Calculated properties

Crystal	Symmetry	Case	Theory	Result
AlHf3C	No. 221	-	rSCAN	enthalpy of formation -0.6 eV/atom
FePtPdNi	P2/m	+4.5% uniaxial strain along [100]	DFT (PBE)	mean atomic volume 14 A^3/atom